[DFT-r2SCAN] gallium zinc oxide (amorphous, 2 Ga per 1 Zn), O atom (of those within 4 Å) whose 1s level changes most at an O vacancy (charge 0) (remark: such values missed their lab check; a learned potential made the glass; some sites include a lasting rearrangement of the glass): size of the quadrupole coupling C_Q of ¹⁷O (mean over 32 sites) = 4.95 MHz, size of the quadrupole coupling C_Q of ¹⁷O (lowest of 32 sites) = 2.10 MHz, size of the quadrupole coupling C_Q of ¹⁷O (highest of 32 sites) = 7.04 MHz, scatter (1σ) of the size of the quadrupole coupling C_Q of ¹⁷O (over 32 sites) = 1.09 MHz, size of the quadrupole coupling C_Q of ¹⁷O (mean over the 11 sites where it's bonded to 2 Ga and 1 Zn) = 5.33 MHz, size of the quadrupole coupling C_Q of ¹⁷O (mean over the 13 sites where it's bonded to 3 Ga) = 5.22 MHz